Simulation summary

Q: What does PBEsol ΔSCF on r2SCAN+rVV10 geometries give for a surface Ga atom (bonded to 3 O, and to F of the adsorbate; 1.3 Å below the adsorbate-free surface's top heavy atom) beside reacted F2 (split into F (on Ga and Zn) and F (on Ga)) on OH-terminated amorphous InGaZnO4 (6.9 OH nm⁻²) (adsorption density 0.86 nm⁻²) (remark: its lab check passed, but had no case like this; one small patch, and a learned potential made the glass; the surface is metastable, as it has a lower form; other products may be lower)?
A: The Ga 2p3/2 binding energy shift relative to the substrate peak is 0.77 eV.

Q: What does HSE06 ΔSCF on r2SCAN+rVV10 geometries give for a surface Ga atom (bonded to 3 As, and to O of the adsorbate; 0.5 Å below the adsorbate-free surface's top heavy atom; one of 2 alike) beside intact adsorbed MoO2Cl2 on pristine GaAs(110) (adsorption density 0.74 nm⁻²) (remark: its lab check passed, but had no case like this)?
A: The Ga 2p3/2 binding energy shift relative to the substrate peak is 0.12 eV.

Task: estimate the r2SCAN ΔSCF on r2SCAN+rVV10 geometries result for a surface Ga atom (bonded to 4 N; 2.5 Å below the surface's top heavy atom; one of 6 alike) of GaN(10-10), with one F on each top Ga and one H on each top N (remark: its lab check passed, but had no case like this).
Answer: Ga 2p3/2 binding energy shift relative to the substrate peak 0.30 eV, Ga 2p3/2 BE shift from the substrate line (initial-state part only) 0.07 eV and final-state (screening) contribution to the Ga 2p3/2 binding energy shift from the substrate line 0.23 eV